At the PBEsol on HSE06 geometries level, interstitial Y in diamond cubic Si in Fd-3m (charge 0, spin 3/2, about Td symmetry, nucleus: Si with 4 Si at 2.30 to 2.35 Å, 4.86 Å from the atom with the most spin, mean of 4 alike) (remark: the ground state is unsure; probably depends on the cell's size; the isotropic part lacks core polarization) shows a Si-29 contact hyperfine constant of -5.69 MHz and a ²⁹Si dipolar hyperfine coupling T (A∥ = a_iso + 2T) of 0.03 MHz.

According to PBEsol on HSE06 geometries, a complex of fluorine substituting for oxygen and magnesium substituting for silicon in α-quartz SiO₂ in P3₂21, No. 154 (charge 0, spin 1/2, about C1 symmetry, nucleus: Si with 4 O at 1.59 to 1.67 Å, 1.67 Å from the atom with the most spin) (remark: HSE06, which gave the structure, may spread the hole too far; the isotropic part lacks core polarization) has a Si-29 contact hyperfine constant of 24.6 MHz and a ²⁹Si dipolar hyperfine coupling T (A∥ = a_iso + 2T) of -0.55 MHz.